DFT results

r²SCAN run on Ca5MgIn6(100) in Immm, orthorhombic, terminated by Ca5MgIn6 over Ca5MgIn6 finished: tensile surface stress τ averaged over in-plane directions = 0.6 N/m
r2SCAN with HSE06 band edges run on AlSnSbO6 in P-31c, trigonal, missing Sb atom (V_Sb), in the growth regime where the defect forms most readily (remark: further charges may be stable) finished: formation energy at the VBM for charge state +3 = 5.56 eV, formation energy at the VBM for charge state +2 = 6.20 eV, formation energy at the VBM for charge state +1 = 7.51 eV, formation energy at the VBM for charge state 0 = 9.34 eV, formation energy at the VBM for charge state -1 = 11.30 eV, formation energy at the VBM for charge state -2 = 13.88 eV
DD-RSH-CAM run on orthorhombic SiS2 in Ibam, orthorhombic, missing S atom (V_S) finished: (+2/+1) defect level above the top of the valence band = 0.23 eV, (+2/+1) defect level below the bottom of the conduction band = 4.68 eV, (+1/0) defect level above the top of the valence band = 0.59 eV, (+1/0) defect level below the bottom of the conduction band = 4.32 eV, (0/-1) defect level above the top of the valence band = 4.24 eV, (0/-1) defect level below the bottom of the conduction band = 0.67 eV
r²SCAN run on CeHf3O8 in P-1, triclinic finished: energy above the hull (EAH) = 62 meV/atom, energy of cohesion = 7.53 eV atom⁻¹, density = 9.10 g/cc, formation energy per atom including spin-orbit coupling = -3.717 eV atom⁻¹
r²SCAN run on SiO2 in P21/c, (100) surface, ending in O over Si finished: outward displacement of the outermost O atoms relative to the slab centre = -0.14 Å
r2SCAN+rVV10 run on AlOCl in Pca21, (010) surface, ending in Cl over Al, from the bulk band edges finished: E_vac − E_VBM = 8.38 eV
r2SCAN with HSE06 band edges run on ordered Hf0.5Zr0.5O2 in P-1, triclinic, Gd at the Zr position (Gd_Zr) finished: no-phonon line energy for electron trapping by the defect in charge state 0 = 4.61 eV, lattice relaxation energy for electron capture by the 0 charge state = 1.05 eV, mean phonon energy of the q → q − 1 electron-capture transition with q = 0 = 49 meV, Huang–Rhys factor (lower bound) for electron capture in the 0 charge state = 21.4, classical energy barrier to non-radiative electron capture by the defect in charge state 0 = 3.00 eV, peak emission energy Eem for electron capture at charge 0 (if radiative) = 3.55 eV
HSE run on SrAu2SiTe4 in I222, (010) surface, ending in AuTe2 over SrSi, from the bulk band edges finished: E_vac − E_CBM = 4.40 eV